{"compound": "Cd2SnGeP4", "space_group": "I-4", "method": "DFT (r2SCAN)", "bulk modulus K [GPa]": 69}
{"compound": "TbSnGe", "space_group": "Cmcm", "method": "DFT (r2SCAN)", "remark": "4f moments left out", "magnetic moment [Bohr magnetons per atom]": 0.00}
{"compound": "CsScPt3", "space_group": "P-3m1", "method": "r²SCAN+rVV10", "theoretical density [g/cm^3]": 8.10, "decomposition energy ΔE_d (compound minus competing phases) [meV atom⁻¹]": 214, "cohesive energy per atom [eV atom⁻¹]": 5.35, "electronic density of states at the Fermi level N(E_F) [per eV per atom]": 0.55}
{"compound": "HfMo7(010) surface", "space_group": "C2/m", "method": "DFT (r2SCAN)", "surface energy [J/m²]": 2.86}
{"compound": "Sc2HfGe3", "space_group": "Cmcm", "method": "DFT (r2SCAN)", "magnetic moment [Bohr magnetons per atom]": 0.00}
{"compound": "Ga2S3", "space_group": "I41/amd", "system": "(110) surface", "method": "DFT (r2SCAN)", "remark": "perhaps lowered by a distortion", "surface energy [J/m²]": 0.26}
{"compound": "Zr7MoN8", "space_group": "Fm-3m", "method": "DFT (r2SCAN)", "magnetic moment [Bohr magnetons per atom]": 0.00}
{"compound": "RhTe2(100) surface", "space_group": "Pa-3", "method": "RPBE", "C adsorption energy (RPBE) [eV]": 4.35, "RPBE adsorption energy of CH3 [eV]": 1.09, "E_ads(C) − E_ads(CH3) (RPBE) [eV]": 3.27}